Calculated properties

Compound, Symmetry, Case, Theory, Remark, Approx. Al share of PDOS(EF) [%], Approx. S share of PDOS(EF) [%]
aluminium, Fm-3m, "randomly placed S atoms on Al sites, 12.0 per 100 lattice sites", r²SCAN on PBEsol geometries, "the lattice partly rebuilt itself on relaxing; a cell changed shape, which a film might not allow", 85, 15